Computed values

r2SCAN on r2SCAN+rVV10 geometries predicts that a surface Ga atom (bonded to 4 O, and to N of the adsorbate; 2.3 Å below the adsorbate-free surface's top heavy atom) beside intact adsorbed HNMe2 on non-crystalline InGaZnO4 carrying 6.9 OH per nm² of surface (adsorption density 0.86 nm⁻²) (remark: one small patch, and a learned potential made the glass; the surface is metastable, as it has a lower form) has a Bader charge of Ga (ground state) of 1.91 e and a Bader charge of Ga (with the core hole, counting its charge) of 2.27 e.
r²SCAN gives an In dopant on a Ga site next to the Ga self-interstitial (In_{Ga}–Ga_{i}) in β-gallia (defect charge +1, Ga site with CN = 6, host d(Ga–O) = 1.94–2.07 Å) a Bader charge of Ga (one atom 1.4 Å from the defect's centre, the lower in value of 2 sorts there) of 1.31 e, a Bader charge of Ga (one atom 1.4 Å from the defect's centre, the higher in value of 2 sorts there) of 1.37 e, a Bader charge of O (mean over 2 atoms 1.9 Å from the defect's centre) of -1.29 e, a Bader charge of O (one atom 2.4 Å from the defect's centre) of -1.31 e, a Bader charge of O (one atom 2.5 Å from the defect's centre) of -1.31 e and a Bader charge of O (mean over 2 atoms 2.9 Å from the defect's centre) of -1.29 e.
r²SCAN predicts that a Si dopant on an As site next to an As vacancy (Si_{As}–V_{As}) in cubic gallium(III) arsenide (charge 0, atom: Ga with 1 Si at 2.34 Å and 2 As at 2.42 Å, 2.3 Å from the defect) has a Bader charge of Ga (ground state) of 0.37 e and a change in the Bader charge of Ga (from the perfect crystal) of -0.30 e.
r2SCAN on r2SCAN+rVV10 geometries gives a surface Ga atom (bonded to 3 N, and to O of the adsorbate; 0.1 Å below the adsorbate-free surface's top heavy atom) beside reacted acetic acid (split into C2H3O2 (on Ga) and H (on N)) on bare GaN (10-10) substrate (adsorption density 1.01 nm⁻²) (remark: other products may be lower) a Bader charge of Ga (ground state) of 1.70 e and a Bader charge of Ga (with the core hole, counting its charge) of 2.04 e.